First-principles data

Within PBE, a (110) film of CdO (about 14 Å thick) is found to have an ionization potential of 5.67 eV.
As measured, GaN (P63mc) has an ionisation energy of 7.5 eV (p-type; sum of electron affinity and band gap). The (110) surface of zinc-blende GaN (space group F-43m) (7.9 Å film) was studied in MS2, where its ionization potential equals 5.89 eV.
Within PBEsol, a (11-20)-oriented surface of In2GaN2As (space group P3m1) (thickness t = 3.6 Å) is found to have an ionization potential of 5.30 eV.
As measured, SnO (P4/nmm) has an ionisation energy of 4.65 eV (film, p-type, measured in air, photoelectron spectroscopy in air). A 2D sheet of alpha-SnO (thickness of 3 layers) was studied in revPBE+D3(BJ), where its ionization potential equals 4.15 eV.
A 2D sheet of BiSbSeTe2 was studied in PBE+D3(BJ), where its ionization potential equals 4.48 eV.
Within HSE06@PBE, a Si_N center in a sheet of BN (1/16 substitution) (remark: doubtful) is found to have an ionization potential of 6.06 eV.
Within AM05, the (010) surface of ZrO2 (space group Pnma) (6.8 Å film) is found to have an ionization potential of 5.57 eV.
A (110)-oriented surface of thortveitite (Sc2Si2O7) (space group C2/m) (thickness t = 15.2 Å) was studied in HSE06, where its ionization potential equals 8.35 eV.